When AlHf2VO8 (space group I-4) is calculated with r2SCAN (remark: doubtful: it includes the strain energy of another functional's geometry), the formation energy is -3.36 eV/atom.

When tetragonal Ta2NbWRu4 (space group P4mm, No. 99) is calculated with BLYP (remark: doubtful: it includes the strain energy of another functional's geometry), the formation energy is -0.14 eV/atom.

We ran r2SCAN on orthorhombic SbNbO4 (space group Cmmm, No. 65) (remark: doubtful: it includes the strain energy of another functional's geometry) and found that its formation energy is -2.05 eV/atom.

We ran r2SCAN on tetragonal Zr4HfC2N3 (space group I4/mmm, No. 139) and found that its formation energy is -1.67 eV/atom.

We ran PBE on orthorhombic TiVB (space group Pnma, No. 62) and found that its formation energy is -0.30 eV/atom.

We ran PBE on Li6LaYP4 (space group P2/m) and found that its formation energy is -1.03 eV/atom.

We ran SCAN on tetragonal TaSi3Ge4 (space group P-4m2, No. 115) (remark: doubtful: it includes the strain energy of another functional's geometry) and found that its formation energy is 0.40 eV/atom.

When orthorhombic Pb2BiTaO6 (space group Amm2, No. 38) is calculated with LDA, the formation energy is -1.90 eV/atom.